A random distribution of Si on the Al sublattice of nickel monoaluminide [Pm-3m] (25.0 defects per 100 lattice sites, i.e. 50% of the Al sublattice, static lattice, directionally averaged) was studied in LDA + Kubo-Greenwood on PBEsol geometries, where its residual resistivity ρ_0 equals 12.9 μΩ·cm and its residual resistivity per unit defect concentration equals 0.52 μΩ cm per % of sites.
Within PBEsol + Kubo-Greenwood, a random distribution of F on the Cu sublattice of CuAl [C2/m] (6.0 defects per 100 lattice sites, i.e. 12% of the Cu sublattice, static lattice, directionally averaged) (remark: many defects may have changed form on relaxing) is found to have a residual resistivity ρ_0 of 65.7 μΩ·cm and a residual resistivity per unit defect concentration of 11 μΩ cm per % of sites.